crystal, case, theory, remark, Bader charge of Rh (ground state) [e], "Bader charge of Rh (with the core hole, counting its charge) [e]"
uncovered (111) face of rhodium, "surface Rh atom (bonded to H and 9 Rh, and to C of the adsorbate; 0.2 Å above the adsorbate-free surface's top heavy atom) beside reacted HCOOH (split into CHO2 (on Rh) and H (on Rh)), coverage = 1.01/nm2", r2SCAN on r2SCAN+rVV10 geometries, other products may be lower, 0.07, -0.05